| Formula | Space group | Method | 5p orbital population per Ba atom (occupied states) | Ba 5p-band center vs. EF (occupied states) [eV] | 5d orbital population per Au atom (occupied states) | Au 5d-band center vs. EF (occupied states) [eV] |
|---|---|---|---|---|---|---|
| orthorhombic BaAu | Pnma | r2SCAN meta-GGA | 6.0 | -14.30 | 9.8 | -4.60 |